Computed values

[DD-PBE0 on HSE06 geometries] β-Ga2O3 in C2/m, No. 12, vacancy on the gallium sublattice neighboring a silicon substitutional on gallium, charge -1, spin 1/2, on the Ga site with 4 O at a mean 1.84 Å and the Ga site with 4 O at a mean 1.84 Å, about Cs symmetry, nucleus: Ga with 4 O at 1.83 to 1.87 Å, 4.14 Å from the atom with the most spin, mean of 2 alike (remark: this charge is never the stable one; the sign means little, as η is near 1): e²qQ/h for ⁶⁹Ga = 16.3 MHz
[PBEsol on HSE06 geometries] wurtzite GaN in P6_3mc, No. 186, iron interstitial, charge +2, spin 2, about Cs symmetry, nucleus: Ga with 4 N at 1.84 to 2.20 Å and 1 Fe at 2.31 Å, 2.31 Å from the atom with the most spin: e²qQ/h for ⁶⁹Ga = -56.2 MHz, integrated spin magnetization in the atom's Voronoi volume = -0.002 electrons
[DD-PBE0 on HSE06 geometries] InGaZnO4 in P2/m, Sn on Ga's site next to interstitial O, Ga and Zn ordered in rows, charge 0, spin 1/2, about C1 symmetry, nucleus: Ga with 5 O at 1.84 to 2.06 Å, 1.84 Å from the atom with the most spin (remark: this charge is never the stable one): e²qQ/h for ⁶⁹Ga = 12.7 MHz, integrated spin magnetization in the atom's Voronoi volume = -0.002 electrons